DFT results

Formula  Symmetry  Theory  Harmonic mean of the directional hole effective masses [m₀]  G_VRH [GPa]  E_VRH [GPa]  Highest zone-center phonon frequency of the computed cell [cm-1]  Excess enthalpy over a mechanical mixture of R3m GaBP2 and R3m GaAlP2 [meV atom⁻¹]
ordered Ga1.5Al0.5BP3  Cm  GGA-PBE  0.268  66.60  162.1  650.4  -1.727